Computed values

| Compound | Symmetry | System | Functional | Remark | Result |
|---|---|---|---|---|---|
| HfZrO4 | Cmmm | interstitial Cr | r²SCAN | - | Bader charge of the Cr atom (defect charge +5) 2.13 e; Bader charge of the Cr atom (defect charge +4) 2.03 e; Bader charge of the Cr atom (defect charge +3) 1.78 e; Bader charge of the Cr atom (defect charge +2) 1.50 e; Bader charge of the Cr atom (defect charge 0) 0.90 e |
| Si–O bond-breaking reaction of the HF₂⁻ anion with the hafnium silicate cluster Si(OH)₃-OHf(OH)₃ in water | - | extra explicit waters: 3, etchant: 1 M, mechanism: associative | r²SCAN-D4/SMD//B3LYP-D4 | this method missed its lab check; the metal has fewer neighbors than in many solids, so may react far more easily than its film; the metal may hold too few waters; forms with a further bridge, which can be much lower, were left out | Gibbs energy barrier at 25 °C (largest rise from the reactants or any minimum reached first) 59.4 kJ/mol; log10 of the Eyring rate per bond in s⁻¹ (25 °C, 1 mol/L of etchant) 2.4 |
| CO₂ adsorbed on Mo(110) already carrying 10.7 CO adsorbates per square nanometre | - | slab cell with a surface area of 1.12 nm² | rev-vdW-DF2 | this method missed its lab check on clean surfaces | adsorption energy (negative if bound) -0.13 eV |
| a-In–Ga–Zn–O with cation ratio In:Ga:Zn = 2:1:2 | - | In atom (with a share of the trapped electrons; neighbours O at 2.16, 2.17, 2.21 and 2.25 Å; nearest metal Zn at 2.62 Å; 2.85 Å from the defect) at interstitial H (charge -1; as a hydroxyl; nearest metals Zn at 2.4 Å, Zn at 2.4 Å, Zn at 2.6 Å, In at 2.9 Å and In at 3.0 Å) | LAK ΔSCF on r²SCAN geometries | not checked against measurements; a learned potential made the glass; it may ionize in a larger cell; metals trap two of the electrons, and in HSE06 such forms are almost never as stable as charge +1; includes a lasting rearrangement of the glass; without the cell's charged background, about 0.2 eV higher per unit of positive charge | core-level In 3d binding-energy shift (relative to its element's mean in the defect-free film) -0.78 eV |